DFT results

Task: estimate the DFT (r2SCAN) result for a slab model of the (101) surface of Al4Rh5Zr (approximately 9 Å thick, indexed in the ordered unit cell, with In on the outermost Al sites).
Answer: calculated band gap 0.00 eV

Task: estimate the HISS result for the (100) surface of Hg3Zn2Te5 in C2 (10.0 Å film).
Answer: calculated band gap 2.26 eV

Task: estimate the hybrid DFT (HSE06) result for a (001)-oriented surface of Au3GaSn in P21/m, No. 11 (8.6 Å thick).
Answer: calculated band gap 0.00 eV

Task: estimate the hybrid DFT (HSE06) result for C2GeInSc4 in P-6m2, No. 187.
Answer: calculated band gap 0.00 eV